Simulation summary

Compound	Symmetry	Functional	Result
monoclinic W3NiP4	Pm, No. 6	r2SCAN meta-GGA	cell volume per atom 14.1 Å³ per atom
orthorhombic RbBaMnO4	Pnma, No. 62	r2SCAN+U	average Bader volume per Rb atom 23.8 Å^3; average Bader volume per Ba atom 23.8 Å^3; average Bader volume per Mn atom 7.5 Å^3; average Bader volume per O atom 16.2 Å^3
monoclinic Pb2Cd3(SeO3)4I2	P2/c, No. 13	r2SCAN meta-GGA	rigidity modulus 15.6 GPa; Young's modulus (Y) 39.9 GPa; Poisson's ratio σ 0.28; D_calc 5.61 g/cm^3; modulus of hydrostatic compression 26.6 GPa; universal anisotropy index (5G_V/G_R + K_V/K_R − 6) 1.1
C28H10F10	P-1	r2SCAN+rVV10	average Bader volume per C atom 10.0 Å^3; average Bader volume per H atom 6.6 Å^3; average Bader volume per F atom 15.2 Å^3
NbCo4Pt	F-43m	r2SCAN meta-GGA	cell volume per atom 12.6 Å³ per atom
triclinic C14H8N2O8	P-1, No. 2	r2SCAN+rVV10	number of electrons in occupied 2p states per N atom 3.5; occupied N 2p band center relative to the valence band maximum -5.19 eV
tetragonal Sc2FeCo5B2	P4/mbm, No. 127	r2SCAN meta-GGA	formation enthalpy -0.41 eV atom⁻¹
tetragonal PtCuZn2	I4/mmm, No. 139	r2SCAN meta-GGA	avg. Bader charge (Pt) -1.02 e; avg. Bader charge (Cu) 0.14 e; avg. Bader charge (Zn) 0.44 e
orthorhombic Rb3AlBi2	Ibam, No. 72	r2SCAN shifted to the HSE06 gap + spin-orbit coupling	calculated absorption threshold measured from the band-gap energy 0.03 eV; direct absorption edge (α = 10 μm⁻¹) 1.38 eV; direct-transition absorption coefficient α(589 nm) 23 per μm; ideal solar cell efficiency for a 0.5 μm thick absorber with direct absorption only 8.8 %
Rb3Ce2YTe6	C2/m	r2SCAN+rVV10	average electron effective mass 19.00 mₑ
hexagonal UCuGa	P63/mmc, No. 194	r2SCAN meta-GGA	interband imaginary permittivity ε″ at 0.5 eV 56; interband imaginary permittivity ε″ at 0.75 eV 49; interband imaginary permittivity ε″ at 1 eV 39; interband imaginary permittivity ε″ at 1.25 eV 38; interband imaginary permittivity ε″ at 1.5 eV 31; interband imaginary permittivity ε″ at 2 eV 25
trigonal Na2PtC2	P-3m1, No. 164	r2SCAN meta-GGA	rigidity modulus 25.7 GPa; Young's modulus (Y) 66.8 GPa; Poisson's ratio σ 0.30; D_calc 4.87 g/cm^3; modulus of hydrostatic compression 35.7 GPa; universal anisotropy index (5G_V/G_R + K_V/K_R − 6) 18